1. antipolar Pbca-HfO2 with 6.25% of the host cations replaced by aluminum and 6.25% by niobium, σ = 0, single SQS configuration, Hf28Al2Nb2O64: r²SCAN+rVV10 mean Bader charge of Al 2.60 e, mean Bader charge of Hf 2.73 e, mean Bader charge of Nb 2.88 e, mean Bader charge of O -1.36 e
2. h-BN-like bulk Al0.67Sc0.33N (layers kept flat) with 4.17% cation-site Mg and 4.17% anion-site O substitution, σ = 0, single SQS configuration, Al30Sc16Mg2N46O2: r²SCAN+rVV10 mean Bader charge of Al 2.51 e, mean Bader charge of Sc 1.88 e, mean Bader charge of Mg 1.71 e, mean Bader charge of N -2.30 e, mean Bader charge of O -1.61 e
3. magnesium and hafnium co-doped zinc blende AlN, 4.17 at.% Mg and 4.17 at.% Hf on the cation sublattice, σ = 0, single SQS configuration, Al44Mg2Hf2N48: r²SCAN+rVV10 mean Bader charge of Al 2.49 e, mean Bader charge of Hf 2.30 e, mean Bader charge of Mg 1.69 e, mean Bader charge of N -2.45 e
4. antipolar Pbca polymorph of Hf0.5Zr0.5O2 co-substituted with aluminum (6.25% of metal sites) and silicon (3.12% of metal sites) and compensated by oxygen vacancies (1.56% of oxygen sites), σ = 0, single SQS configuration, Zr15Hf14Al2SiO63: r²SCAN+rVV10 mean Bader charge of Al 2.60 e, mean Bader charge of Hf 2.73 e, mean Bader charge of Zr 2.69 e, mean Bader charge of Si 3.31 e, mean Bader charge of O -1.38 e
5. wurtzite Al0.75Sc0.25N containing 16.7 at.% yttrium relative to total cations, (0001) film, εxx = εyy = -1%, single SQS cell (Al28Sc12Y8N48): r²SCAN+rVV10 mean Bader charge of Al 2.49 e, mean Bader charge of Y 1.96 e, mean Bader charge of Sc 1.88 e, mean Bader charge of N -2.25 e
6. antipolar Pbca phase of ZrO2 with 3.12% cation-site Al and 1.56% anion-site F substitution, σ = 0, single SQS configuration, Zr31AlO63F: r²SCAN+rVV10 mean Bader charge of Al 2.59 e, mean Bader charge of Zr 2.69 e, mean Bader charge of O -1.35 e, mean Bader charge of F -0.83 e
7. wurtzite-structure AlN containing 16.7 at.% magnesium and 8.33 at.% tantalum relative to total cations, (0001) film, εxx = εyy = -1%, single SQS cell (Al36Mg8Ta4N48): r²SCAN+rVV10 mean Bader charge of Al 2.50 e, mean Bader charge of Mg 1.69 e, mean Bader charge of Ta 2.50 e, mean Bader charge of N -2.36 e
8. zincblende AlN containing substitutional Ca (8.33 at.%, cation basis) and O (8.33 at.%, anion basis), σ = 0, single SQS configuration, Al44Ca4N44O4: r²SCAN+rVV10 mean Bader charge of Al 2.49 e, mean Bader charge of Ca 1.45 e, mean Bader charge of N -2.47 e, mean Bader charge of O -1.71 e
9. AlN with 16.7% cation-site Y doping in the layered-hexagonal (h-BN-type) phase, layers held planar, wz (0001) in-plane lattice, ε∥ = -2%, 1 SQS, Al40Y8N48: r²SCAN+rVV10 mean Bader charge of Al 2.50 e, mean Bader charge of Y 1.96 e, mean Bader charge of N -2.41 e
10. monoclinic (P21/c) HfO2 with Al on 6.25% of the cation sites and compensating vacancies on 1.56% of the O sites, clamped to the polar phase's (001) plane at -3% biaxial strain, in its own lowest orientation, one quasi-random Hf30Al2O63 cell: r²SCAN+rVV10 mean Bader charge of Al 2.59 e, mean Bader charge of Hf 2.71 e, mean Bader charge of O -1.37 e
11. zincblende AlN with 25% Y cation substitution, σ = 0, single SQS configuration, Al36Y12N48: r²SCAN+rVV10 mean Bader charge of Al 2.48 e, mean Bader charge of Y 1.94 e, mean Bader charge of N -2.34 e
12. antipolar Pbca-ZrO2 with 9.38% of the host cations replaced by aluminum and 9.38% by vanadium, σ = 0, single SQS configuration, Zr26Al3V3O64: r²SCAN+rVV10 mean Bader charge of Al 2.59 e, mean Bader charge of Zr 2.69 e, mean Bader charge of V 2.32 e, mean Bader charge of O -1.32 e
13. zb-Al0.67Sc0.33N with 12.5% of the cations replaced by Be and 4.17% of the N sites left vacant for charge compensation, σ = 0, single SQS configuration, Al26Sc16Be6N46: r²SCAN+rVV10 mean Bader charge of Al 2.48 e, mean Bader charge of Sc 1.86 e, mean Bader charge of Be 1.71 e, mean Bader charge of N -2.27 e
14. cation-deficient wurtzite Al0.75Sc0.25N with 6.25% of cation sites vacant to compensate Si on 18.8% of cation sites, σ = 0, single SQS configuration, Al24Sc12Si9N48: r²SCAN+rVV10 mean Bader charge of Al 2.50 e, mean Bader charge of Si 3.15 e, mean Bader charge of Sc 1.90 e, mean Bader charge of N -2.31 e
15. AlN with 8.33% cation-site Cr doping in the layered-hexagonal (h-BN-type) phase, layers held planar, σ = 0, single SQS configuration, Al44Cr4N48: r²SCAN+rVV10 mean Bader charge of Al 2.53 e, mean Bader charge of Cr 1.60 e, mean Bader charge of N -2.45 e
16. zinc blende Ga0.75Sc0.25N with Al on 50% of the cation sites, stress-free, one quasi-random Al24Sc12Ga12N48 cell: r²SCAN+rVV10 mean Bader charge of Al 2.49 e, mean Bader charge of Sc 1.87 e, mean Bader charge of Ga 1.61 e, mean Bader charge of N -2.11 e
17. wurtzite-structure AlN containing 16.7 at.% zinc and 16.7 at.% hafnium relative to total cations, σ = 0, single SQS configuration, Al32Zn8Hf8N48: r²SCAN+rVV10 mean Bader charge of Al 2.50 e, mean Bader charge of Zn 1.09 e, mean Bader charge of Hf 2.33 e, mean Bader charge of N -2.23 e
18. rock salt Al0.67Sc0.33N with La on 8.33% of the cation sites, stress-free, one quasi-random Al28Sc16La4N48 cell: r²SCAN+rVV10 mean Bader charge of Al 2.50 e, mean Bader charge of Sc 1.89 e, mean Bader charge of La 1.77 e, mean Bader charge of N -2.24 e
19. wurtzite AlN with B on 4.17% of the cation sites and La on 4.17% of the cation sites, stress-free, one quasi-random Al44B2La2N48 cell: r²SCAN+rVV10 mean Bader charge of Al 2.50 e, mean Bader charge of B 2.17 e, mean Bader charge of La 1.80 e, mean Bader charge of N -2.45 e
20. wurtzite AlN with B on 16.7% of the cation sites, (0001) film at 0% biaxial strain, one quasi-random Al40B8N48 cell: r²SCAN+rVV10 mean Bader charge of Al 2.50 e, mean Bader charge of B 2.19 e, mean Bader charge of N -2.45 e
21. layered hexagonal (held flat) Al0.75Sc0.25N with B on 8.33% of the cation sites, clamped to the wurtzite phase's (0001) plane at 0% biaxial strain, one quasi-random Al32Sc12B4N48 cell: r²SCAN+rVV10 mean Bader charge of Al 2.51 e, mean Bader charge of B 2.27 e, mean Bader charge of Sc 1.86 e, mean Bader charge of N -2.33 e
22. zinc blende AlN with Lu on 50% of the cation sites, stress-free, one quasi-random Al24Lu24N48 cell: r²SCAN+rVV10 mean Bader charge of Al 2.47 e, mean Bader charge of Lu 1.90 e, mean Bader charge of N -2.19 e
23. wurtzite AlN with Mg on 8.33% of the cation sites and Ti on 8.33% of the cation sites, (0001) film at +1% biaxial strain, one quasi-random Al40Mg4Ti4N48 cell: r²SCAN+rVV10 mean Bader charge of Al 2.50 e, mean Bader charge of Mg 1.70 e, mean Bader charge of Ti 2.05 e, mean Bader charge of N -2.39 e
24. Zr-doped layered hexagonal AlN with charge-compensating cation vacancies (Zr on 6.25%, vacancies on 2.08% of cation sites), layers held flat, σ = 0, single SQS configuration, Al44Zr3N48: r²SCAN+rVV10 mean Bader charge of Al 2.52 e, mean Bader charge of Zr 2.34 e, mean Bader charge of N -2.46 e